Computed values

r2SCAN+rVV10 predicts that Nb_1 on Ag(100) has a nearest-neighbor Ag distance at the saddle point of the minimum-barrier hop of 2.69 Å, a Δz from the clean surface's topmost atom, at the saddle point of the hop with the lowest activation energy of 2.06 Å, a Bader charge in the transition state (TS) of the easiest hop of 0.50 e and an adatom local spin magnetic moment, magnitude, by Hirshfeld analysis at the saddle of the minimum-barrier hop of 3.58 μ_B.